Computed values

Crystal  Space group  Functional  Lowest zone-centre optic mode frequency (negative when imaginary) [1/cm]  Average ε∞  Zero-frequency electronic refractive index (directional average)  Birefringence Δn (ne − no)
silicon disulfide  P3_221  r2SCAN+D3(BJ)-ATM  67.41  5.484  2.342  0.122